Q: What does PET-MAD-S 1.6 (machine-learned potential) give for CdInAsS [R3m]?
A: The cell volume per atom is 27.0 Å^3/atom.